DFT results

[DD-PBE0 on HSE06 geometries] MgO, point defect Tc(Mg), charge +1, spin 1, about D4h symmetry, nucleus: Mg with 6 O at 2.07 to 2.14 Å, 3.02 Å from the atom with the most spin, mean of 8 alike (remark: the isotropic part lacks core polarization): isotropic ²⁵Mg hyperfine coupling a = -0.43 MHz, axial ²⁵Mg hyperfine coupling b (A∥ = a + 2b) = -0.16 MHz